We ran PBE on hexagonal SmNi3Sn2 (space group P-62m, hexagonal) and found that its density is 8.65 g/cm3, its energy relative to competing phases is 4 meV per atom and its density of states at the Fermi energy is 0.65 per eV per atom. When orthorhombic KGd2CrS5 (space group Cmcm, orthorhombic) is calculated with PBE, the density is 4.48 g/cm3 and the energy of cohesion is 4.59 eV per atom. When PtPo2I6 (space group P-1) is calculated with r2SCAN+rVV10, the density is 6.39 g/cm3 and the energy of cohesion is 2.38 eV per atom. When hexagonal EuNi2Ir3 (space group P6/mmm, hexagonal) is calculated with r2SCAN, the density is 14.72 g/cm3, the energy relative to competing phases is 1 meV per atom, the energy of cohesion is 5.77 eV per atom and the density of states at the Fermi energy is 1.40 per eV per atom. When Li5Fe6P6 (space group Cmm2) is calculated with PBEsol, the density is 3.99 g/cm3 and the density of states at the Fermi energy is 0.57 per eV per atom. When cubic Ti3O4 (space group Fd-3m, cubic) is calculated with r2SCAN, the density is 4.47 g/cm3, the energy relative to competing phases is 137 meV per atom, the energy of cohesion is 6.56 eV per atom and the density of states at the Fermi energy is 0.40 per eV per atom. We ran r2SCAN+U on monoclinic CuFeOF3 (space group C2, monoclinic) and found that its density is 4.74 g/cm3. When orthorhombic Ca2BiO2(AsO4) (space group Cmcm, orthorhombic) is calculated with r2SCAN, the density is 4.67 g/cm3 and the energy of cohesion is 4.89 eV per atom. When orthorhombic LaSn (space group Cmcm, orthorhombic) is calculated with PBE, the density is 6.63 g/cm3, the energy relative to competing phases is -30 meV per atom, the energy of cohesion is 4.51 eV per atom and the density of states at the Fermi energy is 0.76 per eV per atom. When triclinic H3SiAsO6 (space group P1, triclinic) is calculated with r2SCAN+rVV10, the density is 3.74 g/cm3, the energy relative to competing phases is 47 meV per atom and the energy of cohesion is 4.54 eV per atom. When rhombohedral ZnPtO3 (space group R-3, rhombohedral) is calculated with r2SCAN, the density is 9.44 g/cm3 and the energy of cohesion is 4.15 eV per atom. When hexagonal LiSc3Mg3Si2 (space group P-62m, hexagonal) is calculated with PBE, the density is 2.57 g/cm3, the energy of cohesion is 3.42 eV per atom and the density of states at the Fermi energy is 0.60 per eV per atom. We ran r2SCAN on monoclinic FeCr2Se4 (space group C2/m, monoclinic) and found that its density is 5.76 g/cm3. In experiments on it, the density is 5.71 g/cm³ (monoclinic, NiAs-related, X-ray). When tetragonal K2Sr(OH)2Se·6H2O (space group P4mm, tetragonal) is calculated with r2SCAN+rVV10, the density is 2.52 g/cm3, the energy relative to competing phases is 11 meV per atom and the energy of cohesion is 3.67 eV per atom. We ran r2SCAN+rVV10 on La2Au (space group Pnma) and found that its density is 8.78 g/cm3, its energy relative to competing phases is -18 meV per atom, its energy of cohesion is 4.70 eV per atom and its density of states at the Fermi energy is 0.89 per eV per atom. We ran r2SCAN on InTaO3 (space group Pm-3m) and found that its density is 8.68 g/cm3, its energy of cohesion is 6.06 eV per atom and its density of states at the Fermi energy is 0.09 per eV per atom. When tetragonal Tl5Se2Br (space group I4/mcm, tetragonal) is calculated with r2SCAN+rVV10, the density is 8.71 g/cm3, the energy relative to competing phases is -13 meV per atom and the energy of cohesion is 2.90 eV per atom. When monoclinic AgCuO2 (space group P2_1/c, monoclinic) is calculated with r2SCAN, the density is 7.30 g/cm3 and the energy of cohesion is 3.60 eV per atom. When cubic Fe3GeH (space group Pm-3m, cubic) is calculated with PBE, the density is 8.14 g/cm3, the energy relative to competing phases is 40 meV per atom, the energy of cohesion is 4.18 eV per atom and the density of states at the Fermi energy is 1.08 per eV per atom. We ran r2SCAN on rhombohedral Ba2CrRuO6 (space group R3m, rhombohedral) and found that its density is 6.58 g/cm3 and its energy of cohesion is 5.48 eV per atom. When tetragonal Cs2HgNiCl6 (space group I4/mmm, tetragonal) is calculated with r2SCAN, the density is 4.54 g/cm3, the energy relative to competing phases is 47 meV per atom and the energy of cohesion is 2.91 eV per atom. We ran r2SCAN+rVV10 on monoclinic Cs3NaPb8O18 (space group C2/m, monoclinic) and found that its density is 7.61 g/cm3, its energy relative to competing phases is 5 meV per atom and its energy of cohesion is 3.87 eV per atom. When imiterite (Ag2HgS2) (space group P2_1/c, monoclinic) is calculated with r2SCAN, the density is 7.69 g/cm3, the energy relative to competing phases is 12 meV per atom and the energy of cohesion is 2.59 eV per atom. As measured, Ag2HgS2 (P21/c) has a density of 7.846 g/cm³ (imiterite, calculated from cell, X-ray). We ran r2SCAN on ScNi4Hg (space group F-43m) and found that its density is 10.05 g/cm3, its energy relative to competing phases is -46 meV per atom, its energy of cohesion is 4.17 eV per atom and its density of states at the Fermi energy is 0.61 per eV per atom.